## orthorhombic iron(II) disulfide
r²SCAN results
fraction of bulk lattice thermal conductivity retained at a grain size of 50 nm at 300 K (r2SCAN): 45 %